Calculated properties

- near-interface N_O in an a-HfO2/a-InGaZn4O7 stack, site with 1 Ga and 3 Zn neighbors in amorphous InGaZn4O7, 2.9 Å away from interface 2: HISS (remark: one site in one model; includes a wider rearrangement of the stack; not converged with the cell's size; its depth differs with its charge; the same calculation in HSE06 missed its lab check) U_eff (q = +4) 1.21 eV, U_eff (q = +3) 0.58 eV, U_eff (q = +2) -0.41 eV, U_eff (q = +1) -0.03 eV, U_eff (q = 0) -0.39 eV
- thermally driven rhodium ALD on (211)-oriented Rh with (η5-C5H4Et)Rh(1,5-cod) in the first half-cycle and CH3OH in the second, doses: 10 Pa for 2 s then 100 Pa for 10 s, with 5 s purges, cod: 1,5-cyclooctadiene: a mean-field microkinetic model on rev-vdW-DF2 (worse than guessing on published processes) (remark: this model missed its lab check; every site acts as a step edge in the model; the precursor already loosens a ligand as it lands; the model has no sink for the precursor's carbon, so any that stays limits growth; no growth of Rh, with solid C favoured; that may be false, as this functional puts deposition too far uphill) net Rh loading per cycle at T = 100 °C 0.00 atoms/nm², net Rh loading per cycle at T = 200 °C 0.00 atoms/nm², net Rh loading per cycle at T = 300 °C 0.00 atoms/nm², net Rh loading per cycle at T = 400 °C 0.00 atoms/nm²
- monoclinic ZrO2 in P21/c, substitutional Sc impurity at the Zr site (Sc_Zr), charge +1, spin 1, about C1 symmetry, nucleus: Sc with 7 O at 2.10 to 2.22 Å, part of the defect, 2.16 Å from the atom with the most spin: DFT-HSE06 (remark: not checked against measurements; a lower, rearranged state exists; the sign means little, as η is near 1) ⁴⁵Sc quadrupolar coupling constant CQ 9.31 MHz, quadrupolar asymmetry parameter ηQ 0.98
- third intermediate in the aqueous cleavage of the Ta-O bond of TaO(OH)2-OTaO(OH)2 (a cluster model of Ta2O5) by HF2⁻ with NH4⁺, 3 further explicit waters, etchant at 1 mol/L, its parts already together, a path on which the metal first binds the new group; at this point: with the bond whole and a new group other than water on the metal: ωB97M-V/SMD//B3LYP-D4 Wiberg bond index (WBI) for the Ta-O bond to the departing group 0.49
- Si(111) with a full top-site H termination (one H per top Si atom) after adsorbing 3.5 H per nm², removal of one surface atom as SiH2(g), A = 1.15 nm² per surface cell: rev-vdW-DF2//r2SCAN+rVV10 (remark: not checked against measurements; a rebuilt layer, which a real surface needn't reach; an upper bound) energy of removal at the most favourable site found, using surface ligands where any are needed 2.77 eV
- rutile SnO2 in P42/mnm, In on Sn's site next to N on O's site, charge +3, spin 1/2, about C1 symmetry, nucleus: N with 2 O at 1.34 to 1.36 Å and 1 In at 2.29 Å, part of the defect and with the most spin: r2SCAN on HSE06 geometries (remark: in a test radical the isotropic part was over 25% off the all-electron value) a_iso(¹⁴N) 55.1 MHz, dipolar hyperfine coupling T of ¹⁴N (A∥ = A_iso + 2T) 37.3 MHz
- the gas-phase oxidative addition RuH2(PF3)3 + NH3 → RuH3(NH2)(PF3)3: PBE0-D3(BJ) on a saddle from the learned potential OrbMol-v2 (remark: not checked against measurements; DFT didn't confirm this saddle) triplet transition-state electronic energy versus separated reactants 291.2 kJ mol⁻¹
- Zn on Si's site near the interface of amorphous SiO2 on amorphous InGaZnO4, 5.7 Å into the amorphous SiO2 from interface 2, at a site bonded to 4 O: HISS (remark: one site in one model; shallow levels aren't counted; includes a wider rearrangement of the stack) most stable defect charge state with the Fermi energy at the amorphous InGaZnO4 valence-band edge 0.00 e, most stable charge state when EF lies at the CBM of a-InGaZnO4 -2 e
- bare Pt(111), ordered monolayer of the carboxylic acid C12H24O3 (R-COOH → RCOO* + ½ H2, R = 11-hydroxyundecyl), 5 molecules per nm², 1 per cell: rev-vdW-DF2 N_gauche in the tails 0 per cell, average number of bonds to the surface 2 per molecule, mean d(O_mol–Pt_surf) 2.12 Å
- a-Si3N4 surface at coverages of 4.3 nm⁻² for NH2 and 4.3 nm⁻² for NH, etch step (*N)Si(OH)3 + H2O(g) → *NH + Si(OH)4(g) (H2O breaking the last Si-N back bond; once the site has reacted with 2 H2O), initial d(Si-O) = 1.63, 1.64, 1.64 Å and d(Si-N) = 1.71 Å at the reacting Si, 1.71 Å bond broken, cell area 1.16 nm²: rev-vdW-DF2//r2SCAN+rVV10 (remark: r2SCAN+rVV10 missed its lab check on barriers; its edge-sharing tetrahedra may be unusually reactive; one patch of a glass that a learned potential made; one site of one small amorphous model; the surface is metastable, as it has a lower form) activation energy from the adsorbed state 1.53 eV, energy of the transition state with respect to the infinitely separated reactants 0.94 eV, reverse activation energy relative to the adsorbed products 0.99 eV
- wet-etch step in which aqueous OH⁻ breaks the Sn-O bond of the SnO2 cluster model Sn(OH)3-OSn(OH)3, microsolvated by 3 additional H2O, c(etchant) = 1 mol/L, bond hydrolysis: PBE0-D3(BJ)/SMD//B3LYP-D4 (remark: this method missed its lab check; includes the metal's uptake of water; the metal may hold too few waters; forms with a further bridge, which can be much lower, were left out) Gibbs energy change ΔG for forming the prereaction complex from the separated reactants at 25 °C -128.5 kJ mol⁻¹, Gibbs free energy of activation for Sn–O bond cleavage at 25 °C relative to the separated reactants -85.8 kJ mol⁻¹, ΔG(separated reactants → product complex) at 25 °C -89.9 kJ mol⁻¹
- initially bare GaN(10-10), after replacing 2 N by 3 O at 4.1 places per nm², A = 0.99 nm² per surface cell: rev-vdW-DF2//r2SCAN+rVV10 vacuum-level shift ΔE_vac from the unmodified surface, with the slab-interior potential as reference 1.17 eV
- bare MgO(100), surface Mg atom (bonded to 3 O, and to C of the adsorbate; 0.5 Å above the adsorbate-free surface's top heavy atom) beside the adsorbed product of the step AlMe3 → AlMe2* + Me*, coverage 0.71 per nm²: r2SCAN ΔSCF on r2SCAN+rVV10 geometries (remark: its lab check passed, but had no case like this; its calibration, in a metal, may not carry over; the product may have lower forms) Mg 2p3/2 BE (vs. E_vac of the adsorbate-free surface, one-point calibration to experiment) 53.00 eV
- H/Ru(0001) (1 ML, fcc hollow), surface Ru atom (bonded to 2 H and 9 Ru; level with the adsorbate-free surface's top heavy atom; one of 3 alike) beside reacted Mo(NtBu)2(NMe2)2 (turned into C12H31MoN4 (with H from the slab, with no bond to the surface)), adsorbed at a surface density of 0.63 × 10¹⁴ per cm²: PBEsol ΔSCF on r2SCAN+rVV10 geometries (remark: its lab check passed, but had no case like this; other products may be lower) BE(Ru 3d5/2) relative to the Fermi edge with single-line experimental calibration 279.72 eV, ruthenium 3d5/2 core-electron binding energy shift (ΔCEBE) from the same level in the substrate -0.28 eV
- formation of Al(CH3)2* and H* from AlH(CH3)2* on the Al/Ir-terminated IrAl(110) slab at an initial coverage of 15.6 Ir* per nm², lateral cell area: 1.02 nm²: optB88-vdW//rev-vdW-DF2 (remark: the same calculation in rev-vdW-DF2 missed its lab check on clean surfaces' barriers; a bond is so stretched that an adsorbate may be little more than its pieces; a pose with a barely broken bond is lower; an adsorbed state may be short-lived; it may split as it lands) activation barrier relative to the adsorbed reactant 0.44 eV
- gaseous W(CO)4(thf), name: tetracarbonyl(tetrahydrofuran)tungsten: ωB97M-V without VV10//ωB97X-D3(BJ) (remark: not checked against measurements) mean static electronic polarizability ⟨α⟩ 24.3 Å3
- GeSe2 (amorphous), reaction Se-Se + HCl → Se-Cl + H-Se of one molecule with one Se-Se bond, single bond picked as typical, 2.35 Å, attacked Se with Se/Ge neighbour counts 1/1, leaving Se with Se/Ge counts 1/1, angle 96° to the bond: r2SCAN on r2SCAN+rVV10 geometries (remark: not checked against measurements; a learned potential made the glass) pre-reactive complex energy relative to the separated reactants (free molecule and empty glass) 0.01 eV
- one extra Ti atom in 7% F fluorosilicate glass (SiOF), net charge +3, mean of per-cell minimum-energy sites: DFT-r2SCAN (remark: this method missed its lab check; the glass is a bond-switching model) dNN of Ti 2.02 Å
- bare W(110) surface, C atom (in C2H5N; bonded to 2 H and N, and to 2 W of the surface) of the adsorbed product of the step NMe2* → MeN=CH2* + H* (earlier: NMe2 is adsorbed alone), adsorbed at a surface density of 0.88 × 10¹⁴ per cm²: PBEsol ΔSCF on r2SCAN+rVV10 geometries (remark: not checked against measurements; the product may have lower forms) core-level C 1s binding-energy shift (relative to C bonded to 3 H and N in gaseous HNMe2, after adding the adsorbate-free surface's work function) -1.25 eV
- GaMe3 adsorbed on fluorinated bixbyite Y2O3(111), with 9.3 F per nm², adsorbed as the whole molecule, 0.52 per square nanometre: r2SCAN+rVV10 (remark: one of several forms of this termination) net charge of the adsorbed species by Bader partitioning -0.08 e, change in vacuum level on adsorption 0.28 eV
- a-InGaZnO (In:Ga:Zn = 2:3:1), Zn atom (bonded to 4 O; 3.43 Å from the defect) at an O vacancy with one H 2.5 Å away (charge -1; as H on metal; the missing O was bonded to 2 Ga and 1 Zn; the metals nearest to the vacant site are Ga at 1.4 Å, Zn at 1.6 Å, Ga at 2.9 Å, Ga at 3.4 Å and Zn at 3.4 Å): HSE06 on r2SCAN geometries (remark: such values missed their lab check; a learned potential made the glass; metals trap two of the electrons, and in HSE06 such forms are almost never as stable as charge +1; the sign means little, as η is near 1) ⁶⁷Zn C_Q 21.7 MHz
- amorphous InGaZn4O7 capped with amorphous Al2O3, Al atom (bonded to 4 O at 1.79 to 1.96 Å and 1 S at 2.29 Å; bonded to the added S; 2.2 Å into the amorphous Al2O3 from the interface) at an O vacancy with added S (charge 0; 0.1 Å into the amorphous Al2O3 from the interface) in a stack: PBEsol ΔSCF on HSE06 geometries (remark: atoms' shifts narrowly missed their lab check; one small model of the interface; includes a wider rearrangement of the stack; the frozen core made Al's shifts 12% off in test molecules) core-level shift (CLS) of Al 2p from its mean binding energy inside the pristine (defect-free) amorphous Al2O3 -0.36 eV, initial-state part of ΔEB(Al 2p) w.r.t. the mean EB of interior sites in amorphous Al2O3 with the defect absent -0.06 eV, Al 2p binding energy shift arising from final-state effects, relative to the average line inside the amorphous Al2O3 in the absence of the defect -0.30 eV
- a-GaF3, ligand transfer F* + SiCl2(CH3)2 → Cl* + SiFCl(CH3)2, which hands Cl to a top Ga atom (originally bonded to 5 F), A = 1.39 nm² per surface cell: ωB97M-V//r2SCAN+rVV10 (remark: r2SCAN+rVV10 missed its lab check on barriers; a more strongly bound state lies off this path; one site of one small amorphous model) effective activation energy Ea,eff (largest uphill climb from any state to a later one, desorption included) 0.41 eV
- a-InGaZnO (In:Ga:Zn = 3:1:1), O atom (bonded to 3 In and 1 Zn; to 2 In and 2 Zn without the defect; 2.54 Å from the defect) at an O vacancy (charge +2; the missing O was bonded to 4 In; nearest metals In at 2.2 Å, In at 2.4 Å, In at 2.5 Å, In at 2.8 Å and Zn at 3.3 Å): DFT-r2SCAN (remark: not checked against measurements; a learned potential made the glass; includes a lasting rearrangement of the glass; without the cell's charged background, about 0.2 eV higher per unit of positive charge; with the core hole its sign may differ) initial-state ΔBE(O 1s) vs. the O mean in the defect-free film -0.27 eV, change in the atom's initial-state O 1s binding energy on introducing the defect 0.02 eV